Simulation summary

TiWIrAl3 (Amm2, no. 38) by SevenNet-0 (machine-learned potential) => lowest zone-center optical phonon frequency (negative if imaginary) 66.21 cm-1
Pb3Sc4O9 (R-3, no. 148) by DFT-HSE06 => lowest zone-center optical phonon frequency (negative if imaginary) -128.0 cm-1
calcium magnesium oxide (CaMgO2) (Pmmn, no. 59), ε_biax = +2.4% in the (001) plane by DFT-PBEsol => lowest zone-center optical phonon frequency (negative if imaginary) -64.89 cm-1, average electronic part of the relative permittivity 3.693, n_∞ (orientational average) 1.922
bismuth oxide (Bi2O3) (R-3c, no. 167) by DFT-r2SCAN => lowest zone-center optical phonon frequency (negative if imaginary) 73.83 cm-1
YSc2In2N5 (R-3m, no. 166), ε_biax = -0.75% in the (0001) plane by DFT-PBEsol => lowest zone-center optical phonon frequency (negative if imaginary) 83.02 cm-1, direction-averaged lattice contribution to the thermal conductivity at 300 K 9.728 W/(m·K), in-plane (⊥ c) lattice thermal conductivity at 300 K 11.42 W/(m·K), κ_L along the c axis at 300 K 6.353 W/(m·K), κ_l,avg (300 K, no isotope scattering) 9.737 W/(m·K)
Cd2ZnTe3 (P3m1, no. 156), ε_biax = +1% in the (0001) plane by SevenNet-0 (machine-learned potential) => lowest zone-center optical phonon frequency (negative if imaginary) 28.02 cm-1
MgPdInSn (P3m1, no. 156) by DFT-PBEsol => lowest zone-center optical phonon frequency (negative if imaginary) 82.53 cm-1, ρ_ph(300 K) in the ab plane 12.29 uOhm cm, phonon-limited resistivity along the c axis at 300 K 17.78 uOhm cm, electron-phonon coupling constant λ 0.408, electron mean free path λ (300 K) 10.54 nm
Ba2LuPO6 (Fm-3m, no. 225) by vdW-DF2 => lowest zone-center optical phonon frequency (negative if imaginary) 134.1 cm-1
LiHfNO (Pmmn, no. 59) by SevenNet-l3i5 (machine-learned potential) => lowest zone-center optical phonon frequency (negative if imaginary) 77.66 cm-1
LuCuS2 (P3m1) by DFT-HSE06 => lowest zone-center optical phonon frequency (negative if imaginary) 75.26 cm-1
Ag2ZnPbS4 (I-4, no. 82) by SevenNet-0 (machine-learned potential) => lowest zone-center optical phonon frequency (negative if imaginary) 33.98 cm-1
Mo2WRu3Ni6 (C2/m, no. 12), ε_biax = -2.4% in the (001) plane by DFT-r2SCAN => lowest zone-center optical phonon frequency (negative if imaginary) 91.27 cm-1
VRhCo4 (F-43m, no. 216) by MACE-MPA-0 (machine-learned potential) => lowest zone-center optical phonon frequency (negative if imaginary) 77.61 cm-1
Rh2CdIn3 (Fmmm, no. 69) by DFT-PBEsol => lowest zone-center optical phonon frequency (negative if imaginary) 23.49 cm-1
Ba2CN2I2 (C2/m, no. 12) by PET-OMAD-S (machine-learned potential) => lowest zone-center optical phonon frequency (negative if imaginary) 55.31 cm-1, direction-averaged lattice contribution to the thermal conductivity at 300 K 0.880 W/(m·K), κ_l,avg (300 K, no isotope scattering) 0.879 W/(m·K)
B19 TiAu martensite, +1.5% biaxial strain parallel to (001), zero out-of-plane strain by PET-OMat-S (machine-learned potential) => lowest zone-center optical phonon frequency (negative if imaginary) 64.84 cm-1